Computed values

According to r²SCAN, sulfur hopping between interstitial positions in rutile GeO₂ (path: the lowest for long-range travel along one line, charge 0) (remark: a rival form or path lies close; not checked against measurements) has an energy barrier to migration with the cell volume changed hydrostatically by -1.5% of 0.756 eV, an energy barrier to migration with the cell volume changed hydrostatically by +1.5% of 0.843 eV, an activation energy for migration under -2% biaxial strain in the (001) plane of 0.510 eV, an activation energy for migration under +2% biaxial strain in the (001) plane of 1.058 eV, a migration energy at -1% strain under uniaxial stress along [100], most favorable orientation of 0.852 eV and a migration energy at +1% strain under uniaxial stress along [100], most favorable orientation of 0.923 eV.